{"formula": "α-aluminum trifluoride", "sg": "R-3c, rhombohedral", "case": "As dopant on a F site", "xc": "DD-RSH-CAM", "dNN(As–F) at q = +4 [Å]": 1.66, "displacement of As from the lattice site in charge state +4 [Å]": 0.95, "dNN(As–F) at q = +2 [Å]": 2.22, "displacement of As from the lattice site in charge state +2 [Å]": 1.42, "dNN(As–F) at q = +1 [Å]": 2.32, "displacement of As from the lattice site in charge state +1 [Å]": 1.38}
{"formula": "α-aluminium oxide", "case": "Sb dopant on an Al site, total magnetic moment 0 μB for q = 0 and 1 μB for q = -1", "xc": "HISS", "remark": "such barriers missed their lab check, and real ones can be far lower", "classical electron capture barrier at charge 0 from the configuration coordinate diagram [eV]": 0.00, "Marcus electron-capture barrier, q = 0 [eV]": 0.00}
{"formula": "loss of one O atom from adsorbed CH2C(O)CHC(C)O to the Co(0001) surface, leaving CH2C(O)CHCC* and O*", "xc": "harmonic transition-state theory on optB88-vdW//rev-vdW-DF2", "remark": "the same calculation in rev-vdW-DF2 missed its lab check on barriers", "200 °C forward rate constant, log10(k/s⁻¹)": 3.4, "300 °C forward rate constant, log10(k/s⁻¹)": 5.2, "400 °C forward rate constant, log10(k/s⁻¹)": 6.4, "log10 of the reverse rate coefficient in s⁻¹ per surface site at 300 °C, for unit coverages of the reacting species": -1.0}
{"formula": "loss of one F atom from adsorbed Al(CH3)3F to the surface, forming Al(CH3)3* and F*, on Al-terminated Al3Ti(110)", "xc": "harmonic transition-state theory on RPBE//rev-vdW-DF2", "200 °C forward rate constant, log10(k/s⁻¹)": 2.2, "300 °C forward rate constant, log10(k/s⁻¹)": 3.9, "400 °C forward rate constant, log10(k/s⁻¹)": 5.2, "log10 of the reverse rate coefficient in s⁻¹ per surface site at 300 °C, for unit coverages of the reacting species": 8.2}
{"formula": "the reaction Ni(CH3CH(CH3)NCHCNCH(CH3)CH3)* → Ni* + CH3CH(CH3)NCHCNCH(CH3)CH3* on Si-terminated NiSi2(111)", "xc": "harmonic transition-state theory on optB88-vdW//rev-vdW-DF2", "remark": "the same calculation in rev-vdW-DF2 missed its lab check on barriers; no saddle, as the path falls straight to the products", "200 °C forward rate constant, log10(k/s⁻¹)": 6.1, "300 °C forward rate constant, log10(k/s⁻¹)": 7.1, "400 °C forward rate constant, log10(k/s⁻¹)": 7.9, "log10 of the reverse rate coefficient in s⁻¹ per surface site at 300 °C, for unit coverages of the reacting species": 5.8}
{"formula": "adsorbate-free Mo(110)", "case": "Cl atom (bonded to Si, and to Mo of the surface; one of 4 alike) of intact adsorbed Si2Cl6, 0.89 nm⁻² coverage", "xc": "RPBE ΔSCF on r2SCAN+rVV10 geometries", "remark": "its lab check passed, but had no case like this; at best metastable, as a reacted form is lower", "Cl 2p3/2 core-electron binding energy (CEBE) from EF on a scale anchored to one measured line [eV]": 200.47}
{"formula": "adsorbed RuH(PF2)(PF3)2 on Ru(0001)", "xc": "rev-vdW-DF2", "shortest bond from adsorbate Ru to surface Ru [Å]": 2.65, "d(P_ads–Ru_surf), shortest [Å]": 2.31, "d(H_ads–Ru_surf), shortest [Å]": 1.78, "maximum Ru–P bond distance in the adsorbate [Å]": 2.29, "maximum F–P bond distance in the adsorbate [Å]": 1.62, "Ru–H bond length in the adsorbate [Å]": 1.84}
{"formula": "the reaction W((CH3)3CN)2(N(CH3)2)2* → W(CH3C(CH2)(CH3)N)((CH3)3CN)(N(CH3)2)2* + H* on W(110)", "xc": "rev-vdW-DF2", "remark": "this method puts whole depositions too far uphill", "reaction energy with each species adsorbed separately [eV]": -0.68}
{"formula": "hydroxylated (101) surface of α-cristobalite SiO2, 4.9 OH nm⁻², all single silanols", "case": "reaction O-TaCl4* + AlMe3 → O-TaMeCl3* + AlMe2Cl (ligand swap with a co-reactant; following O-H* + TaCl5 → O-TaCl4* + HCl; the grafted Ta is bonded to one O and one OH of the surface), 1.63 nm² slab cell", "xc": "r2SCAN+rVV10", "remark": "not checked against measurements", "precursor-state adsorption energy before reaction (negative = bound) [eV]": -1.02, "energy change on going from the separated reactants to the separated products [eV]": -0.13, "E(separated products, best site found) − E(separated reactants) [eV]": -0.33, "ΔE_rxn from the separated reactants to the adsorbed products, prior to desorption [eV]": -1.53, "energy of desorption of the gaseous product [eV]": 1.41}
{"formula": "amorphous In-Zn oxide (In:Zn = 1:5)", "case": "O atom (bonded to 2 In and 1 Zn; 3.44 Å from the defect) at an O vacancy holding one H (charge -1; as H on metal; the missing O was bonded to 3 In; nearest metals In at 2.1 Å, In at 2.1 Å, In at 2.3 Å, In at 3.5 Å and Zn at 3.5 Å)", "xc": "HSE06 on r2SCAN geometries", "remark": "such values missed their lab check; a learned potential made the glass; it may ionize in a larger cell; metals trap two of the electrons, and in HSE06 such forms are almost never as stable as charge +1", "NQCC C_Q for ¹⁷O [MHz]": 5.60}
{"formula": "dissociative electron capture by gaseous Si2H5Cl to give SiH3SiHCl⁻ and atomic hydrogen", "case": "parent molecule: chlorodisilane", "xc": "B2GP-PLYP-D3(BJ)//ωB97X-D3(BJ)", "remark": "not checked against measurements", "thermodynamic threshold (T = 0 K) [eV]": 1.63}
{"formula": "wurtzite AlN doped with 33.3% La on the cation sites", "case": "relaxed lattice parameters and positions (zero stress), one Al32La16N48 SQS, no configurational averaging", "xc": "hybrid DFT (HSE06)", "remark": "the same calculation in r2SCAN+rVV10 missed its lab check", "electromechanical coupling factor kt² [%]": 3.3}